Simulation summary

Within PBEsol on HSE06 geometries, the model's 21 Hf atoms bonded to seven O in the orthorhombic Hf0.5Zr0.5O2 in a stack of orthorhombic Hf0.5Zr0.5O2(100) on amorphous SiO2 (remark: atoms' shifts narrowly missed their lab check; one small model of the interface; the alloy is an ordered stand-in; the frozen core made Hf's shifts 21% too large in test molecules) is found to have a mean initial-state Hf 4f binding-energy shift (relative to the mean line inside the orthorhombic Hf0.5Zr0.5O2) of -0.04 eV, a lowest initial-state Hf 4f binding-energy shift (relative to the mean line inside the orthorhombic Hf0.5Zr0.5O2) of -0.25 eV and a highest initial-state Hf 4f binding-energy shift (relative to the mean line inside the orthorhombic Hf0.5Zr0.5O2) of 0.26 eV. Within r²SCAN, an O atom (bonded to 2 In, 1 Ga and 1 Zn at 1.86 to 2.50 Å) in In-Ga-Zn oxide (amorphous, 2:1:1 metal atomic ratio) (no defects, quench #7) (remark: such values missed their lab check; a learned potential made the glass; the sign means little, as η is near 1) is found to have a ¹⁷O NMR quadrupolar coupling parameter C_Q of -3.32 MHz and a η (EFG) of 0.95.